{"compound": "InBi (indium monobismuthide)", "space_group": "P4/nmm", "method": "revPBE", "average Fermi velocity [10⁵ m/s]": 6.728}
{"compound": "BiNa3O4", "space_group": "P2/c", "system": "neutral V_{Bi}, 32-atom cell", "method": "DFT (LDA)", "calculated E_LUMO − E_HOMO [eV]": 0.000}
{"compound": "Bi2Sb2SeTe5", "system": "neutral V_{Te} (site 3 of 5) in a sheet, 20-atom cell, from the pure elements", "method": "DFT-PBE", "remark": "doubtful: it includes the strain energy of another functional's geometry", "defect formation enthalpy ΔHf [eV]": 1.60}
{"compound": "AlB2N3(1 0 0) surface", "space_group": "I-4m2", "system": "8.1 Å film", "method": "DFT-PBEsol", "avg. NN distance rNN [Å]": 1.588, "film thickness t from the outermost nuclear positions [Å]": 6.967, "shortest interatomic distance [Å]": 1.493}